1. Zr₃N₂ (Immm, No. 71): r2SCAN meta-GGA incompressibility 193 GPa